Simulation summary

According to r²SCAN, Rb2TaOF5 (I4mm) has an effective mass of holes in the a–b plane of 31 m0.
According to r2SCAN+rVV10, C₁₄H₁₈N₄O₁₂Zn (P-1, No. 2) has an effective mass of holes at an angle of 11° to [1−10] of 3.3 m0 and an effective mass of holes at an angle of 3° to [110] of 25 m0.
At the r2SCAN+rVV10 level, BaInCl₃ (barium indium chloride) (P2₁/m, No. 11) shows a b-axis hole mass mh,b of 3.5 m0, an effective mass of holes at 3° to the bc-plane normal of 4.1 m0 and an effective mass of holes at 3° to the c-axis of 8.9 m0.
At the r2SCAN+rVV10 level, Rb₅InBr₆ (rubidium indium bromide) (C2/m, No. 12) shows a hole effective mass mh* normal to the (001) plane of 4.4 m0, an a-axis hole mass mh,a of 5.3 m0 and a b-axis hole mass mh,b of 28 m0.
At the r²SCAN level, SrIrO₄ (strontium iridium oxide) (Cmc2₁, No. 36) shows an a-axis hole mass mh,a of 1.2 m0, a c-axis hole effective mass of 3.9 m0 and a b-axis hole mass mh,b of 7.0 m0.
At the r²SCAN level, Nb2Te4O13 (P-1) shows a hole effective mass along a* of 5.4 m0 and a [011] hole mass of 17 m0.
According to r²SCAN, NaGeO(AsO₄) (C2/c, No. 15) has a hole effective mass at 10° from the normal to the ab plane of 2.3 m0, a hole mass 10° off the a-axis of 4.2 m0 and a b-axis hole mass mh,b of 13 m0.
At the r2SCAN+rVV10 level, K3YBi2Te6 (C2/m) shows an a-axis hole mass mh,a of 0.67 m0, a b-axis hole mass mh,b of 0.70 m0 and a hole effective mass mh* normal to the (001) plane of 13 m0.
According to r2SCAN+rVV10, Cs₂PuCl₆ (cesium plutonium chloride) (P-3m1, No. 164) has an effective mass of holes in the a–b plane of 3.2 m0 and a c-axis hole effective mass of 14 m0.
According to r²SCAN, Be2(BO3)Cl (R-3c) has an effective mass of holes in the a–b plane of 4.0 m0 and a c-axis hole effective mass of 2.4 m0.
At the r2SCAN+U level, CaLaMnNbO₆ (Pc, No. 7) shows a hole mass 6° off the a-axis of 4.0 m0, a hole effective mass at 6° from the normal to the ab plane of 5.9 m0 and a b-axis hole mass mh,b of 11 m0.
At the r2SCAN+rVV10 level, Ba₂BrCl₃ (P-4m2, No. 115) shows an effective mass of holes in the a–b plane of 1.1 m0 and a c-axis hole effective mass of 20 m0.